First-principles data

[r2SCAN meta-GGA] Ga3NAs2 (Pmm2) (remark: without LO-TO splitting): top optical phonon = 582 cm⁻¹
[r2SCAN meta-GGA] RhPt₅ (C2/m, no. 12), uniaxial strain ε = +1.2% along [100] (remark: without LO-TO splitting): top optical phonon = 204 cm⁻¹
[DFT (PBEsol)] ordered CsBa₀.₂₅Sr₀.₇₅Bi (I4̄2m, no. 121) (remark: without LO-TO splitting): top optical phonon = 132 cm⁻¹
[HSE06 hybrid DFT] α-Ti (P63/mmc), +1% uniaxial strain along [11-20], other dimensions held (remark: without LO-TO splitting): top optical phonon = 179 cm⁻¹
[DFT (PBEsol)] HfVN₂ (I4₁/amd, no. 141) (remark: not the ground state; without LO-TO splitting): top optical phonon = 565 cm⁻¹
[r2SCAN meta-GGA] ZrNi6Si4 (P-6m2) (remark: without LO-TO splitting): top optical phonon = 428 cm⁻¹
[r2SCAN meta-GGA] ordered Hg₀.₄Zn₀.₆Se₀.₈Te₀.₂ (R3m, no. 160), 2 GPa (remark: without LO-TO splitting): top optical phonon = 240 cm⁻¹
[PET-OMat-S (machine-learned potential)] YLuV2O8 (I-4) (remark: without LO-TO splitting): top optical phonon = 802 cm⁻¹
[PET-OMAD-S (machine-learned potential)] Hf2ZrTaSi2 (Fmm2) (remark: without LO-TO splitting): top optical phonon = 361 cm⁻¹
[PET-OMat-S+D3(BJ) (machine-learned potential)] ordered Ga₂.₅Al₀.₅NP₂ (P3m1, no. 156), +0.8% (112̄0) biaxial strain (remark: without LO-TO splitting): top optical phonon = 596 cm⁻¹
[HSE03] CsCl-type RhIn (remark: without LO-TO splitting): top optical phonon = 173 cm⁻¹
[PET-OMat-S (machine-learned potential)] CaZrCo2 (P4/mmm), on the lattice of CaZrIr2 (remark: without LO-TO splitting): top optical phonon = 210 cm⁻¹
[DFT (PBEsol)] MoIr5 (Cmmm), at 4 GPa (remark: without LO-TO splitting): top optical phonon = 236 cm⁻¹
[HSE06 hybrid DFT] Lu₂Mg (P6₃/mmc, no. 194) (remark: without LO-TO splitting): top optical phonon = 234 cm⁻¹
[DFT (PBEsol)] IrCd2 (Fm-3m), on the lattice of IrIn2 (remark: without LO-TO splitting): top optical phonon = 143 cm⁻¹
[SevenNet-l3i5 (machine-learned potential)] GaAl3Sb3As (Pmm2), -1.5% biaxial strain in the (100) plane (remark: without LO-TO splitting): top optical phonon = 312 cm⁻¹
[DFT (PBEsol)] KSrP (R3̄m, no. 166) (remark: without LO-TO splitting): top optical phonon = 248 cm⁻¹
[r2SCAN+rVV10] BaPb₂I₆ (R3̄m, no. 166) (remark: without LO-TO splitting): top optical phonon = 137 cm⁻¹
[CHGNet 0.3.0 (machine-learned potential)] CoPdAgIn (Pmmm), +4.5% shear strain between [001] and [010] (remark: doubtful: it relaxed to a cell whose proportions differ from the given one's by over 8%; without LO-TO splitting): top optical phonon = 202 cm⁻¹
[r2SCAN meta-GGA] ZrTi₂AgN (P4/mmm, no. 123), +2% strain along [110], no Poisson relaxation (remark: without LO-TO splitting): top optical phonon = 583 cm⁻¹
[r2SCAN meta-GGA] Au₃Ag₂ (C2/m, no. 12), ε_biax = +2.4% in the (001) plane, all other strains zero (remark: without LO-TO splitting): top optical phonon = 126 cm⁻¹
[r2SCAN meta-GGA] Cu₃AsS₄ (P4̄3m, no. 215), uniaxial strain ε = -2% along [110] (remark: without LO-TO splitting): top optical phonon = 329 cm⁻¹
[PET-OMat-S (machine-learned potential)] InGa₅P₃Bi₃ (P3m1, no. 156) (remark: without LO-TO splitting): top optical phonon = 319 cm⁻¹
[r2SCAN meta-GGA] ordered GeS₀.₂₅Se₀.₇₅ (R3̄m, no. 166) (remark: without LO-TO splitting): top optical phonon = 226 cm⁻¹